crystal & case & theory & remark & activation barrier of the forward step, referenced to the local minimum just before the saddle point [eV] & reverse activation energy relative to the adjacent product-side local minimum [eV] \\
\hline
reaction Me-amd* → CH3CNCH3* + CH3N* on RuAl(100) & Me-amd: N,N'-dimethylacetamidinate & non-spin-polarized r²SCAN+rVV10//rev-vdW-DF2 & the same calculation in rev-vdW-DF2 missed its lab check; these minima needn't be the lowest & 0.183 & 0.531 \\
CCHN* → CHC* + N* on NiAl(110) & - & non-spin-polarized r²SCAN+rVV10//rev-vdW-DF2 in VASP & the same calculation in rev-vdW-DF2 missed its lab check; these minima needn't be the lowest & 1.302 & 1.097 \\